Calculated properties

Cs2LiSbBr6 (Fm-3m) by r²SCAN+rVV10 shifted to the HSE06 gap → refractive index at long wavelengths 2.05, electronic permittivity 4.21, refractive index at 589 nm 2.17, Abbe number 11, onset of direct absorption at 1 per μm 3.47 eV, theoretical onset above band gap 0.48 eV
C15H12O2S (P-1) by r²SCAN+rVV10 → energy above hull 219 meV/atom, cohesive energy 5.16 eV/atom, density 1.47 g/cm³
AlIn2TlF6 (P-1) by r²SCAN → electron mass (at 16° from [101]) 0.39 m_e, electron mass (at 27° from [1−1−1]) 0.47 m_e, electron mass (at 16° from [11−1]) 0.88 m_e
Bi3CuLa5 (P6_3/mcm) by r²SCAN+rVV10 → volume 31 Å³ per atom
OsNaF8 (P4/nmm) by r²SCAN shifted to the HSE06 gap → refractive index at 589 nm (across c) 1.81, refractive index at 589 nm (along c) 1.79
RhPdBi (P4/nmm) by r²SCAN → states at the Fermi level 0.27 per eV per atom
ZnAu11Sr (C2/m) by r²SCAN → plasma frequency 5.43 eV, rms Fermi velocity 8.91 ×10⁵ m/s, resistivity times mean free path 15.6 ×10⁻¹⁶ Ω m², lowest plasma frequency 4.84 eV, highest plasma frequency 5.87 eV, resistivity times mean free path along best axis 13.9 ×10⁻¹⁶ Ω m²
FeRhIrPd (P4mm) by r²SCAN → resistivity times mean free path along worst axis 22.0 ×10⁻¹⁶ Ω m²